DFT results

## CuSnSb (F-43m), (110) surface, 4.6 Å film
TASK results
calculated band-gap energy: 0.00 eV

## cubic Co-Ni compound Co7Ni (Fm-3m, No. 225), Ir_{Co} (next to 12 Co), 1.79% Ir
r2SCAN+rVV10 results
average DOS within approximately ±0.4 eV of the Fermi level: 0.869 states/eV per atom
spin polarization near EF: -69.77 %
total magnetization of the cell: 108 μ_B
maximum local spin moment: 1.964 μ_B

## tetragonal BaIr2As2 (barium iridium arsenide) (I4/mmm, No. 139)
r2SCAN results
volume per atom: 21.5 Å³/atom

## trigonal MgCd5S6 (magnesium cadmium sulfide) (P3m1, No. 156), neutral Vac_{Cd} (site 5 of 5), 48-atom cell, from the pure elements
PBEsol+D3 results
remark: doubtful: it includes the strain energy of another functional's geometry
formation enthalpy: 4.51 eV

## orthorhombic CaPb3Mo2O10 (calcium lead molybdenum oxide) (Pmm2, No. 25)
rev-vdW-DF2 results
strong optical absorption onset E_onset at 10 μm⁻¹: 2.517 eV
reflectivity at 589 nm: 20.47 %
real refractive index (589 nm): 2.653
extinction coefficient k at 589 nm: 0.001
real refractive index (193 nm): 2.244
extinction coefficient k at 193 nm: 1.422

## tetragonal Sc-Ta compound Sc8Ta (I4/mmm, No. 139), (001) face, 9.0 Å film
PBEsol results
average DOS within approximately ±0.2 eV of the Fermi level: 1.614 states/eV per atom

## trigonal ordered Hf0.5Zr0.5S1.5Te0.5 (P-3m1, No. 164), neutral Vac_{Zr}, 36-atom cell, from the pure elements
MS0 results
remark: doubtful: it includes the strain energy of another functional's geometry
formation enthalpy: 4.39 eV

## orthorhombic Ta3Nb4N7 (tantalum niobium nitride) (Amm2, No. 38), C_{N} (site 1 of 7), 7.14% C
r2SCAN results
average DOS within approximately ±0.4 eV of the Fermi level: 0.210 states/eV per atom

## Ti2Sn3SSe9 (P1), Br substituting for Se (site 6 of 9), 1 in 18
N12 results
average DOS within approximately ±0.4 eV of the Fermi level: 0.332 states/eV per atom

## monoclinic Mn2FeGaC (manganese iron gallium carbide) (P2/m, No. 10), Ge_{C}, 1 in 6
PBEsol results
substitution energy: 4.01 eV

## TiAlN (I-4m2)
PET-MAD-S 1.6 (machine-learned potential) results
elastic tensor component C44: 92.68 GPa
Voigt-Reuss-Hill Poisson ratio ν_VRH: 0.328
longitudinal wave speed cL in a polycrystal: 7.673 km s⁻¹
isotropic aggregate VS: 3.885 km s⁻¹
Debye temperature ΘD from the average sound velocity: 569.3 K

## AgHg2BSe4 (I-4), (100) surface, 8.6 Å film
LDA results
calculated band-gap energy: 0.53 eV

## tetragonal CsCdCl2Br (P4/mmm, No. 123), S_{Cl}, 1 in 12
HSE06 results
remark: doubtful
calculated width of the largest electronic gap close to EF: 1.958 eV

## BaNi3 (R-3m), (11-20) surface, 8.1 Å film
HISS results
calculated band-gap energy: 0.00 eV

## orthorhombic KTl2Br3 (potassium thallium bromide) (Immm, No. 71), (010) face, 6.5 Å film
HSE06 results
nearest-neighbor distance averaged over all atoms: 3.152 Å
z_max − z_min of the slab's atomic positions: 3.404 Å
minimum atomic pair distance r_min: 3.124 Å

## orthorhombic CuTiGe (copper titanium germanide) (Pnma, No. 62)
PET-MAD-S 1.6 (machine-learned potential) results
formation energy per atom: -0.48 eV/atom

## hexagonal Sc-Zr-Pd-Ga compound ScZrPd4Ga2 (P-6m2, No. 187), neutral Vac_{Zr}, 32-atom cell
HSE06 results
average DOS within approximately ±0.4 eV of the Fermi level: 0.465 states/eV per atom

## tetragonal Ca-Mg-Au-Ga compound Ca2MgAu4Ga3 (P-4m2, No. 115)
PBEsol results
average DOS within approximately ±0.4 eV of the Fermi level: 0.444 states/eV per atom

## orthorhombic Pt-Pd compound Pt3Pd13 (Amm2, No. 38), neutral Vac_{Pd} (site 6 of 7), 32-atom cell, Pt-rich
PET-OMat-S (machine-learned potential) results
formation enthalpy: 1.01 eV

## hexagonal TaW3N4 (tantalum tungsten nitride) (P-6m2, No. 187), (11-20) face, 5.7 Å film
r2SCAN+SOC results
remark: doubtful: it includes the strain energy of another functional's geometry
E_surf: 2.08 J m-2

## CsPdBr3 (C2/c), (110) surface, 6.3 Å film
LDA results
remark: doubtful: it includes the strain energy of another functional's geometry
E_surf: 0.18 J m-2

## tetragonal Y-Ru-In compound Y3Ru2In (P4/mmm, No. 123)
PET-OMat-S (machine-learned potential) results
volume per atom: 22.2 Å³/atom

## trigonal NbW4CN4 (P3m1, No. 156)
PBEsol results
bulk modulus B0: 388 GPa

## monoclinic In-Sn compound In2Sn (C2/m, No. 12)
SevenNet-0 (machine-learned potential) results
volume per atom: 27.8 Å³/atom